Calculated properties

## Au solute atom in the Σ9 (221)/[1-10] symmetric tilt GB of face-centred cubic Cu, solute concentration at the boundary of 1 atom/0.77 nm²
PBEsol results
remark: the same calculation in r2SCAN missed its lab check
ΔE$_{seg}$ for the most stable segregation site, bulk Cu substitutional reference (negative = attractive): -0.22 eV